DFT results

rutile SnO₂, indium–indium defect pair (In_Sn–In_Sn), charge -1, spin 1/2, about Cs symmetry, nucleus: Sn with 6 O at 2.03 to 2.09 Å, 3.71 Å from the atom with the most spin | DFT-HSE06 (remark: the isotropic part lacks core polarization) | principal ¹¹⁹Sn hyperfine coupling constant of smallest magnitude 10.1 MHz | intermediate-magnitude principal value of the ¹¹⁹Sn hyperfine tensor 11.2 MHz | largest-magnitude principal value of the ¹¹⁹Sn hyperfine tensor 11.5 MHz